formula  space group  system  functional  result
monoclinic Zr$_{4}$Zn$_{2}$S  C2/m, no. 12  (010) surface plane, 9.4 Å thick  HSE06  calculated E$_{g}$ 0.00 eV
ordered GaTe$_{0.5}$S$_{0.5}$  -  zinc on the gallium site (next to 1 Ga, 1 S and 2 Te) in a sheet, site fraction 1/16  HSE06  calculated largest energy gap near the Fermi level 1.120 eV; calculated highest occupied to lowest unoccupied eigenvalue gap 0.651 eV; total magnetic moment per cell 1 μ_B; largest local magnetic moment (spin contribution) 0.117 μ_B